Crystal	Space group	Case	Method	Calculated lowest direct bandgap [eV]
rock-salt BaTe	Fm-3m	+3.6% uniaxial strain along [001], other dimensions held	DFT-LDA	1.704